First-principles data

[hybrid DFT (HSE06)] ZnBeS2 in P41212: formation energy from the elements = -1.0 eV atom⁻¹
[r2SCAN+U] Mn15O16 in Immm, no. 71: formation energy from the elements = -2.0 eV atom⁻¹
[DFT (r2SCAN)] V3Mn5Si16 in P21/m: formation energy from the elements = -0.3 eV atom⁻¹
[DFT-PBEsol] Ni3BeSi2 in P-3m1, no. 164: formation energy from the elements = -0.5 eV atom⁻¹
[DFT (r2SCAN)] Ti12Si17As7 in Amm2: formation energy from the elements = -0.6 eV atom⁻¹
[DFT (r2SCAN)] LiLu2CuSe4 in P21/c, no. 14: formation energy from the elements = -1.6 eV atom⁻¹
[DFT (r2SCAN)] CsPb26HSe26 in Fm-3m, no. 225: formation energy from the elements = -0.6 eV atom⁻¹
[DFT (r2SCAN)] Lu15Co16Ni17 in F-43m, no. 216: formation energy from the elements = -0.3 eV atom⁻¹